Crystal & Space group & Method & Calculated band gap [eV] \\
\hline
K$_2$Pb$_2$Se$_3$ & I2$_1$3, no. 199 & HSE06 & 1.64 \\